{"formula": "LiNiAl2", "sg": "#225", "case": "at a pressure of 2 GPa", "xc": "MS2", "electronic DOS in a window of about ±0.2 eV centered on the Fermi energy [states/eV per atom]": 0.243, "mean Fermi velocity ⟨vF⟩ [10⁵ m/s]": 9.440}
{"formula": "NiVAs2", "sg": "#31", "xc": "DFT-PBEsol", "electronic DOS in a window of about ±0.2 eV centered on the Fermi energy [states/eV per atom]": 0.680, "spin polarisation in the vicinity of the Fermi level [%]": -27.04, "max. atomic spin moment ms [μB]": 0.708}
{"formula": "NbAsI", "sg": "#187", "case": "in the NbPI lattice", "xc": "DFT-PBE", "electronic DOS in a window of about ±0.2 eV centered on the Fermi energy [states/eV per atom]": 1.224}
{"formula": "V3Al", "sg": "Pm-3n", "case": "no spin", "xc": "DFT-PBEsol", "electronic DOS in a window of about ±0.2 eV centered on the Fermi energy [states/eV per atom]": 1.952}
{"formula": "NiAu", "sg": "#187", "xc": "DFT-PBEsol", "electronic DOS in a window of about ±0.2 eV centered on the Fermi energy [states/eV per atom]": 1.367, "mean Fermi velocity ⟨vF⟩ [10⁵ m/s]": 2.494, "spin polarisation in the vicinity of the Fermi level [%]": -64.37, "max. atomic spin moment ms [μB]": 0.368}
{"formula": "CsCl-type titanium aluminide", "xc": "DFT-PBE", "electronic DOS in a window of about ±0.2 eV centered on the Fermi energy [states/eV per atom]": 1.188, "mean Fermi velocity ⟨vF⟩ [10⁵ m/s]": 2.715}
{"formula": "Li2MgSn", "sg": "#123", "xc": "DFT-PBEsol", "electronic DOS in a window of about ±0.2 eV centered on the Fermi energy [states/eV per atom]": 0.269}
{"formula": "ZrNiAl-type LaPtSn", "xc": "DFT (LDA)", "remark": "doubtful", "electronic DOS in a window of about ±0.2 eV centered on the Fermi energy [states/eV per atom]": 0.322}
{"formula": "ordered Zr0.5Ti0.5Si", "sg": "#47", "xc": "PBEsol+SOC", "electronic DOS in a window of about ±0.2 eV centered on the Fermi energy [states/eV per atom]": 0.524, "mean Fermi velocity ⟨vF⟩ [10⁵ m/s]": 4.401}
{"formula": "Mg3Al", "sg": "#221", "xc": "PBE+U", "electronic DOS in a window of about ±0.2 eV centered on the Fermi energy [states/eV per atom]": 0.408, "mean Fermi velocity ⟨vF⟩ [10⁵ m/s]": 10.25, "Voigt–Reuss–Hill shear modulus [GPa]": 23.61, "Young's modulus E in the Hill approximation [GPa]": 60.10, "elastic stiffness constant C11 [GPa]": 70.86, "elastic stiffness constant C12 [GPa]": 30.64}
{"formula": "CoAg", "sg": "#65", "xc": "DFT-PBE", "electronic DOS in a window of about ±0.2 eV centered on the Fermi energy [states/eV per atom]": 1.059, "mean Fermi velocity ⟨vF⟩ [10⁵ m/s]": 3.304, "spin polarisation in the vicinity of the Fermi level [%]": -73.34, "max. atomic spin moment ms [μB]": 1.795}
{"formula": "TaVTe8", "sg": "#89", "case": "+1.2% isotropic strain within the (110) plane", "xc": "DFT-PBE", "electronic DOS in a window of about ±0.2 eV centered on the Fermi energy [states/eV per atom]": 0.294, "spin polarisation in the vicinity of the Fermi level [%]": 1.86, "max. atomic spin moment ms [μB]": 0.770, "energy relative to the unstrained structure [meV atom⁻¹]": 1.905, "mean in-plane normal stress in the tension-positive convention [GPa]": 0.820}
{"formula": "Mg2Cd", "sg": "Fm-3m", "case": "on the lattice of Mg2Sn", "xc": "DFT-PBE", "electronic DOS in a window of about ±0.2 eV centered on the Fermi energy [states/eV per atom]": 0.507, "mean Fermi velocity ⟨vF⟩ [10⁵ m/s]": 9.245}
{"formula": "InB3Sb4", "sg": "#25", "xc": "DFT-PBE", "electronic DOS in a window of about ±0.2 eV centered on the Fermi energy [states/eV per atom]": 0.169}
{"formula": "CuBi2S4", "case": "ultrathin sheet", "xc": "DFT (LDA)", "electronic DOS in a window of about ±0.2 eV centered on the Fermi energy [states/eV per atom]": 0.536}
{"formula": "Ta3Ga", "sg": "#65", "xc": "revPBE", "electronic DOS in a window of about ±0.2 eV centered on the Fermi energy [states/eV per atom]": 0.861, "mean Fermi velocity ⟨vF⟩ [10⁵ m/s]": 4.235}
{"formula": "LuCuSn", "sg": "P63mc", "case": "+1.6% biaxial strain in the (10-10) plane, other dimensions held", "xc": "PBE+rVV10L", "electronic DOS in a window of about ±0.2 eV centered on the Fermi energy [states/eV per atom]": 0.155}
{"formula": "MoSi4C5", "sg": "#156", "case": "uniaxial strain ε = +0.8% along [11-20]", "xc": "DFT-PBE", "electronic DOS in a window of about ±0.2 eV centered on the Fermi energy [states/eV per atom]": 0.152}
{"formula": "CoRu3GeSi3", "sg": "#6", "case": "in the CoPt3GeSi3 lattice", "xc": "WC", "electronic DOS in a window of about ±0.2 eV centered on the Fermi energy [states/eV per atom]": 0.892}
{"formula": "ZrNi4Zn", "sg": "F-43m", "xc": "vdW-DF-cx", "electronic DOS in a window of about ±0.2 eV centered on the Fermi energy [states/eV per atom]": 0.619}
{"formula": "VTiSi2", "sg": "#47", "xc": "SCAN", "electronic DOS in a window of about ±0.2 eV centered on the Fermi energy [states/eV per atom]": 0.624, "mean Fermi velocity ⟨vF⟩ [10⁵ m/s]": 4.046}
{"formula": "MnOsSn", "sg": "#194", "xc": "DFT (LDA)", "electronic DOS in a window of about ±0.2 eV centered on the Fermi energy [states/eV per atom]": 0.810, "spin polarisation in the vicinity of the Fermi level [%]": 21.82, "max. atomic spin moment ms [μB]": 2.802}
{"formula": "Cd4SSe2Te", "sg": "#99", "xc": "PW91", "electronic DOS in a window of about ±0.2 eV centered on the Fermi energy [states/eV per atom]": 0.166}
{"formula": "zinc blende Sn0.5Ge0.5", "xc": "PBE+D3(BJ)", "remark": "doubtful", "electronic DOS in a window of about ±0.2 eV centered on the Fermi energy [states/eV per atom]": 0.028}
{"formula": "Fe2PtNi", "sg": "#10", "xc": "DFT (r2SCAN)", "electronic DOS in a window of about ±0.2 eV centered on the Fermi energy [states/eV per atom]": 0.854, "mean Fermi velocity ⟨vF⟩ [10⁵ m/s]": 3.364, "spin polarisation in the vicinity of the Fermi level [%]": -64.03, "max. atomic spin moment ms [μB]": 3.043}
{"formula": "GePbCSn", "sg": "#25", "xc": "rSCAN", "electronic DOS in a window of about ±0.2 eV centered on the Fermi energy [states/eV per atom]": 0.303, "mean Fermi velocity ⟨vF⟩ [10⁵ m/s]": 6.853}
{"formula": "VMnAl2B2", "sg": "#38", "xc": "DFT (r2SCAN)", "electronic DOS in a window of about ±0.2 eV centered on the Fermi energy [states/eV per atom]": 0.277, "spin polarisation in the vicinity of the Fermi level [%]": -20.16, "max. atomic spin moment ms [μB]": 1.886}
{"formula": "NbMo3C2N2", "sg": "#6", "case": "-1.6% isotropic strain within the (010) plane", "xc": "LDA (VWN)", "electronic DOS in a window of about ±0.2 eV centered on the Fermi energy [states/eV per atom]": 0.279}
{"formula": "vanadium ditelluride", "case": "ultrathin sheet", "xc": "DFT-PBE", "remark": "doubtful", "electronic DOS in a window of about ±0.2 eV centered on the Fermi energy [states/eV per atom]": 0.607, "spin polarisation in the vicinity of the Fermi level [%]": 7.41}
{"formula": "InC", "sg": "#225", "xc": "DFT (LDA)", "electronic DOS in a window of about ±0.2 eV centered on the Fermi energy [states/eV per atom]": 0.491, "mean Fermi velocity ⟨vF⟩ [10⁵ m/s]": 8.176, "Voigt–Reuss–Hill shear modulus [GPa]": 68.41, "Young's modulus E in the Hill approximation [GPa]": 178.7, "elastic stiffness constant C11 [GPa]": 263.1, "elastic stiffness constant C12 [GPa]": 98.46}
{"formula": "SrRuN2", "sg": "P4/nmm", "case": "on the lattice of SrSnN2", "xc": "DFT-PBEsol", "electronic DOS in a window of about ±0.2 eV centered on the Fermi energy [states/eV per atom]": 0.736}
{"formula": "RuCoAgAl", "sg": "#216", "case": "in the RuRhAgAl lattice", "xc": "DFT-PBE", "electronic DOS in a window of about ±0.2 eV centered on the Fermi energy [states/eV per atom]": 1.127, "mean Fermi velocity ⟨vF⟩ [10⁵ m/s]": 2.391, "spin polarisation in the vicinity of the Fermi level [%]": -68.72, "max. atomic spin moment ms [μB]": 1.434, "direction-averaged Drude plasma frequency [eV]": 4.370, "(ρλ)_avg over directions [10⁻¹⁶ Ω m²]": 9.781}